DFT results

Within DFT (r2SCAN), alpha-sodium thiophosphate is found to have an ion-clamped dielectric constant (r²SCAN) of 3.94.